First-principles data

1. unsaturated bond on a Si atom bonded to three other Si atoms, close to the interface of HfSiO4 on Si(001), 0.6 Å into the Si from interface 1, the upper (001) face of Si against HfSiO4, total charge 0, reaction: Si-H + H′2 → Si-H′ + HH′: HISS (remark: one path at one site in one model; the same calculation in HSE06 missed its lab check) energy of the initial state relative to the neutral passivated site alone and H2 in the gas 0.15 eV, energy of the transition state relative to the neutral passivated site alone and H2 in the gas 1.93 eV, energy of the final state relative to the neutral passivated site alone and H2 in the gas 0.15 eV
2. Ga DB backed by three N atoms near the interface of SiO2 with the polar faces of Al0.25Ga0.75N, 0.6 Å into the Al0.25Ga0.75N from interface 1, the metal face, (0001), of Al0.25Ga0.75N against SiO2, total charge 0, reaction: among the atoms of Ga-H + H′2, a step that breaks Ga-H and H-H and forms Ga-O and H-H: r2SCAN+rVV10 (remark: one path at one site in one model; the H2 is bound to the site; not checked against measurements) energy of the initial state relative to the neutral passivated site alone and H2 in the gas -0.40 eV